First-principles data

We ran optB88-vdW//r²SCAN+rVV10 on the reaction Hf(MeCp)2Me(OMe) → Hf(MeCp)2(OMe)* + Me* (Hf(MeCp)2Me(OMe) = methoxo(methyl)bis(methylcyclopentadienyl)hafnium) at a full inhibitor layer of bis(dimethylamino)dimethylsilane (bound by SiMe2(NMe2)2 → SiC6H17N2* + ½ H2; 1.9 per nm²) on bare Ru(0001) (1.57 nm² cell) (remark: not checked against measurements; a product has no bond to the surface, and might desorb; the inhibitors move aside, over an unknown barrier) and found that its reaction energy to the adsorbed products, relative to the separated reactants is 0.20 eV.

We ran RPBE//rev-vdW-DF2 on the loss of one N atom from adsorbed CH3N to the Mo(321) surface, leaving CH3* and N* (remark: not checked against measurements) and found that its surface reaction energy ΔE, each adsorbate in its own cell is -0.67 eV.